Crystal & System & Theory & Remark & Net W growth per cycle (100 °C) [atoms/nm²] & Net W growth per cycle (200 °C) [atoms/nm²] & Net W growth per cycle (300 °C) [atoms/nm²] \\
\hline
thermal (plasma-free) ALD of W on W(110), WCl5 + SiH4 chemistry & doses: 10 Pa for 2 s then 100 Pa for 10 s, with 5 s purges & a mean-field microkinetic model on RPBE//rev-vdW-DF2 (worse than guessing on published processes) & this model missed its lab check; some by-products' volatility is assumed; no growth of W; that may be false, as this functional puts deposition too far uphill & 0.00 & 0.00 & 0.039 \\